First-principles data

When gaseous PdMe2(PMe3)⁺ (rearranged, cation of: dimethyl(trimethylphosphine)palladium) is calculated with ωB97M-V//ωB97X-D3(BJ), the ground-state multiplicity is 2.